Crystal; Space group; Functional; Energy of formation [eV/atom]
NbWO4; Cmmm; DFT-r2SCAN; -2.35
Ba1 Ca1 Cd1 Sb2; Cmc2₁, #36; SevenNet-0 (machine-learned potential); -0.91